Calculated properties

optB86b-vdW predicts that HfSe (space group #194) (lattice fixed to that of TiSe) has an average DOS within approximately ±0.2 eV of the Fermi level of 0.361 states/eV per atom and a mean Fermi velocity ⟨vF⟩ of 4.460 10⁵ m/s.
r2SCAN predicts that Ga2Au2P2SbAs (space group #3) has a calculated band gap of 0.00 eV.
r2SCAN predicts that Mg3CaSr2 (space group #123) has a lattice parameter a of 4.116 Å, a lattice parameter c of 12.42 Å, a calculated density of 2.274 g/cc and an avg. NN distance rNN of 3.532 Å.
MGGAC gives Na2KCsTe2 (space group #99) (remark: doubtful) a hole effective mass (harmonic mean over directions) of 1.170 m_0.
GLLB-SC predicts that HfPtSi (space group F-43m) has a hole effective mass (harmonic mean over directions) of 0.414 m_0.
LDA gives Rh2Cl2I3Br (space group #1) (remark: doubtful: it includes the strain energy of another functional's geometry) a heat of formation of -0.74 eV atom⁻¹.
HISS predicts that rock salt ZrN (space group #225) (applied [001]–[110] shear of +6.75%) has a lowest q = 0 optical phonon frequency ν_opt (minus sign if imaginary) of 515.7 cm^-1.
SCAN gives InZr2N (space group #166) an average DOS within approximately ±0.2 eV of the Fermi level of 0.435 states/eV per atom and a mean Fermi velocity ⟨vF⟩ of 4.138 10⁵ m/s.
When Ga0.5Al0.5N (alloy, P63mc) is measured, the electron mobility is 74 cm²/(V s) (film, 4.4e+18 carriers per cm³, n-type, Si-In co-doped). When Ga0.5Al0.5N (alloy, wurtzite, P63mc) is measured, the hole mobility is 2.7 cm²/(V s) (film, 2.2e+17 carriers per cm³, p-type, Mg-doped, on AlN/sapphire template). PBEsol on HSE06 bands+SOC predicts that chalcopyrite Ga0.5Al0.5N (under biaxial strain of +2.4% in the (100) plane) has an isotropically averaged electron mobility μe at room temperature of 1042 cm2/V·s, a 300 K electron mobility averaged within the strain plane of 1032 cm2/V·s, an electron mobility μe normal to the strain plane at room temperature of 1060 cm2/V·s, a 300 K hole mobility μp, avg. over crystal directions of 81.93 cm2/V·s and an out-of-plane hole mobility at room temperature (normal to the strain plane) of 119.2 cm2/V·s.
r2SCAN gives Ge2Si3C2 (space group R3m) (at 4 GPa) a lattice parameter a of 3.396 Å, a lattice parameter c of 60.95 Å, a calculated density of 4.149 g/cc, an avg. NN distance rNN of 2.030 Å, a smallest first-neighbour distance of silicon of 1.873 Å and a longest center-to-vertex distance in the Si coordination polyhedron of 2.369 Å.
PBEsol gives Pd5Os (space group #65) a lowest q = 0 optical phonon frequency ν_opt (minus sign if imaginary) of 127.2 cm^-1.
r2SCAN predicts that Mg2CdZnS4 (space group P3m1) has an average volume per atom of 22.6 Å^3/atom.